According to ωB97M-V//ωB97X-D3(BJ), dissociative electron attachment to gas-phase W(CF3)F5 producing WF5⁻ and CF3 (remark: not checked against measurements) has a thermochemical threshold energy at 0 K of -0.65 eV. According to r2SCAN-D4//ωB97X-D3(BJ), dissociative electron attachment to gas-phase Pt(CO)2(PF3) producing Pt(CO)2⁻ and PF3 (remark: not checked against measurements) has a thermochemical threshold energy at 0 K of 0.02 eV. At the r2SCAN-D4//ωB97X-D3(BJ) level, the gas-phase ion-pair dissociation e⁻ + TaCl5(CO) → TaCl4(CO)⁺ + Cl⁻ + e⁻ (remark: not checked against measurements) shows a thermochemical threshold energy at 0 K of 7.22 eV. According to ωB97M-V//ωB97X-D3(BJ), the gas-phase dissociative electron attachment e⁻ + Mg(NEt2)(OH) → Mg(OH) + NEt2⁻ (remark: not checked against measurements) has a thermochemical threshold energy at 0 K of 2.38 eV. At the ωB97M-V//ωB97X-D3(BJ) level, the gas-phase dissociative ionization e⁻ + AlMe(OEt) → AlMe⁺ + OEt + 2 e⁻ (remark: not checked against measurements; a structure keeps a stray imaginary mode) shows a thermochemical threshold energy at 0 K of 10.89 eV. According to CCSD(T)//ωB97X-D3(BJ), the gas-phase dissociative ionization e⁻ + GaH2(NHMe) → GaH2 + NHMe⁺ (rearranged) + 2 e⁻ (remark: not checked against measurements) has a thermochemical threshold energy at 0 K of 9.74 eV. At the CCSD(T)//ωB97X-D3(BJ) level, the gas-phase ion-pair formation e⁻ + SiHEt3 → SiHEt2⁺ + C2H5⁻ + e⁻ (remark: not checked against measurements) shows a thermochemical threshold energy at 0 K of 10.48 eV. At the ωB97M-V//ωB97X-D3(BJ) level, the electron-attachment-induced cleavage of vapor-phase LaH3 into neutral LaH2 and the atomic hydrogen anion (remark: not checked against measurements) shows a thermochemical threshold energy at 0 K of 2.23 eV. At the CCSD(T)//ωB97X-D3(BJ) level, the gas-phase dissociative ionization e⁻ + AlMe(vinyl) → AlMe + C2H3⁺ + 2 e⁻ (remark: not checked against measurements) shows a thermochemical threshold energy at 0 K of 10.82 eV. According to r2SCAN-D4//ωB97X-D3(BJ), the gas-phase dissociative electron attachment e⁻ + NbMe3 → NbMe2 + CH3⁻ (remark: not checked against measurements) has a thermochemical threshold energy at 0 K of 2.76 eV. At the ωB97M-V//ωB97X-D3(BJ) level, the gas-phase DEA reaction ScI2(OH) + e⁻ → ScI(OH)⁻ + I (remark: not checked against measurements) shows a thermochemical threshold energy at 0 K of 2.47 eV. According to B2GP-PLYP-D3(BJ)//ωB97X-D3(BJ), the gas-phase dissociative ionization e⁻ + SnMe2(NH2) → SnMe(NH2)⁺ + CH3 + 2 e⁻ (remark: not checked against measurements) has a thermochemical threshold energy at 0 K of 9.13 eV. At the PBE0-D3(BJ)//ωB97X-D3(BJ) level, the gas-phase electron-impact dissociative ionization MoCl(NH2) + e⁻ → NH2⁺ + MoCl + 2e⁻ (remark: not checked against measurements) shows a thermochemical threshold energy at 0 K of 14.40 eV. According to ωB97M-V//ωB97X-D3(BJ), the gas-phase ion-pair formation e⁻ + GeCl4(py) → GeCl3(py)⁺ + Cl⁻ + e⁻ (py: pyridine) (remark: not checked against measurements) has a thermochemical threshold energy at 0 K of 5.53 eV. At the CCSD(T)//ωB97X-D3(BJ) level, the gas-phase dissociative ionization e⁻ + SiH(OEt) → SiH⁺ + OEt + 2 e⁻ (remark: not checked against measurements; a structure keeps a stray imaginary mode) shows a thermochemical threshold energy at 0 K of 12.60 eV. According to r2SCAN-D4//ωB97X-D3(BJ), the gas-phase dissociative electron attachment e⁻ + BMe2(NMe3) → BMe(NMe3) + CH3⁻ (remark: not checked against measurements) has a thermochemical threshold energy at 0 K of 3.92 eV. According to r2SCAN-D4//ωB97X-D3(BJ), the gas-phase dissociative electron attachment e⁻ + WCpH → WH⁻ + Cp (remark: not checked against measurements) has a thermochemical threshold energy at 0 K of 3.12 eV. According to ωB97M-V//ωB97X-D3(BJ), the gas-phase electron–MoO2(OH) collision process yielding the MoO(OH)⁺ fragment ion, a neutral O atom and 2 free electrons (remark: not checked against measurements; unsure, as CCSD(T) disagrees) has a thermochemical threshold energy at 0 K of 14.01 eV. At the r2SCAN-D4//ωB97X-D3(BJ) level, the gas-phase dissociative ionization e⁻ + AlMe(nPr) → Al(nPr) + CH3⁺ + 2 e⁻ (remark: not checked against measurements) shows a thermochemical threshold energy at 0 K of 12.20 eV. At the ωB97M-V//ωB97X-D3(BJ) level, the gas-phase dissociative electron attachment e⁻ + HCOOMe → CH3OCO⁻ + H (parent molecule: methyl formate) (remark: not checked against measurements) shows a thermochemical threshold energy at 0 K of 2.85 eV. According to r2SCAN-D4//ωB97X-D3(BJ), the gas-phase ion-pair formation e⁻ + n-C3F7I → CF3CF2CFI⁺ + F⁻ + e⁻ (parent molecule: heptafluoro-1-iodopropane) (remark: not checked against measurements) has a thermochemical threshold energy at 0 K of 9.94 eV. At the CCSD(T)//ωB97X-D3(BJ) level, electron-induced heterolytic cleavage of gas-phase AlBr into the Al cation and the Br anion (remark: not checked against measurements) shows a thermochemical threshold energy at 0 K of 7.17 eV. At the CCSD(T)//ωB97X-D3(BJ) level, the gas-phase dissociative electron attachment e⁻ + SiFCl3 → SiCl3⁻ + F (remark: not checked against measurements) shows a thermochemical threshold energy at 0 K of 3.76 eV. At the r2SCAN-D4//ωB97X-D3(BJ) level, dissociative ionization of gaseous SOBr into SBr + O⁺ + 2 e⁻ by electron impact (remark: not checked against measurements) shows a thermochemical threshold energy at 0 K of 18.61 eV.